Computed values

r²SCAN+rVV10 run on 4H-SiC(000-1), with one H on each top C atom, after replacing 1.0 H per nm² by F, 0.98 nm² cell (remark: on the hexagonally stacked one of this polytype's two terraces) finished: broken back-bond count per simulation cell = 0
r²SCAN+rVV10 run on initially bare Au(111), after adsorbing 13.7 F per nm², 0.87 nm² cell (remark: a rebuilt layer, which a real surface needn't reach) finished: broken back-bond count per simulation cell = 19
r²SCAN+rVV10 run on restructured, hydroxylated tetragonal-phase SrTiO3(001) slab, SrO-terminated, with OH bridging pairs of Sr and lattice OH, 1.7 OH per square nanometre swapped for F, 1.21 nm² supercell finished: broken back-bond count per simulation cell = 0
r²SCAN+rVV10 run on diamond(111), with one H on each top C atom, after replacing 13.7 H per nm² by Cl, 0.88 nm² cell (remark: this coverage is unstable against its neighbours, or a lower structure was missed) finished: broken back-bond count per simulation cell = 0
r²SCAN+rVV10 run on initially clean Nb(110) after adsorption of 3.3 H atoms per nm², 0.92 nm² supercell finished: broken back-bond count per simulation cell = 0
r²SCAN+rVV10 run on pristine p(2×2)-reconstructed Si0.5Ge0.5(100) slab with tilted dimers after O adsorption at 6.5 per nm², 1.23 nm² supercell (remark: a rebuilt layer, which a real surface needn't reach; one random arrangement of the alloy) finished: broken back-bond count per simulation cell = 16
r²SCAN+rVV10 run on originally adsorbate-free Ge(100) with buckled dimer rows in p(2×2) order, with 12.5 S nm⁻² added by adsorption, 1.28 nm² supercell (remark: a rebuilt layer, which a real surface needn't reach) finished: broken back-bond count per simulation cell = 14
r²SCAN+rVV10 run on initially clean Rh(100) after adsorption of 27.9 F atoms per nm², 1.15 nm² supercell (remark: a rebuilt layer, which a real surface needn't reach; its electronic state is in doubt; r2SCAN+rVV10's magnetism here may be an artefact) finished: broken back-bond count per simulation cell = 55
r²SCAN+rVV10 run on initially bare CoSi2(111), ending in a Si-Co-Si trilayer, after adsorbing 8.2 I per nm², 1.10 nm² cell finished: broken back-bond count per simulation cell = 0
r²SCAN+rVV10 run on initially bare m-WO3(001) at an oxygen replacement density of 2.8 nm⁻², with 2 Cl taking the place of each O, 1.08 nm² supercell finished: broken back-bond count per simulation cell = 0
r²SCAN+rVV10 run on Cl/Si(111), coverage 2.6 Cl nm⁻², adsorbed on the clean 2×2 adatom/rest-atom reconstruction, 1.53 nm² supercell (remark: a rebuilt layer, which a real surface needn't reach) finished: broken back-bond count per simulation cell = 6
r²SCAN+rVV10 run on initially adsorbate-free anatase TiO2(001) with 3.1 × 10¹⁴ O atoms/cm² replaced, 2 Cl for each O, 1.28 nm² supercell (remark: a rebuilt layer, which a real surface needn't reach; the starting surface has a lower form) finished: broken back-bond count per simulation cell = 4
r²SCAN+rVV10 run on GaN (10-10) slab with every top Ga bonded to one NH2 and every top N to one H, after swapping 2.0 NH2/nm² for F, 0.99 nm² supercell finished: broken back-bond count per simulation cell = 0
r²SCAN+rVV10 run on O-adsorbed GaAs(110) (θ = 0.7 O/nm², initially adsorbate-free surface), 1.35 nm² supercell (remark: a rebuilt layer, which a real surface needn't reach) finished: broken back-bond count per simulation cell = 1
r²SCAN+rVV10 run on originally bare AlN(10-10) in which 4.3 N per nm² were replaced by 3 F apiece, 0.93 nm² supercell (remark: a rebuilt layer, which a real surface needn't reach) finished: broken back-bond count per simulation cell = 2